Simulation summary

Calculations on the reaction WF6 → WF5* + F* at a full inhibitor layer of aniline (bound by aniline + OH* → C6H6N* + H2O; 4.5 per nm²) on amorphous Al2O3 with 7.2 OH per nm² (1.11 nm² cell) with optB88-vdW//r2SCAN+rVV10 (remark: not checked against measurements; a higher saddle may lie on the way; one patch of a glass that a learned potential made; the slab has a lower form) yield a transition-state energy (relative to the separated reactants) of 2.08 eV, an activation barrier (from the adsorbed state) of 2.50 eV and a shift of the transition-state energy by the inhibitor (inhibited less uninhibited surface, each at its best site) of 3.37 eV.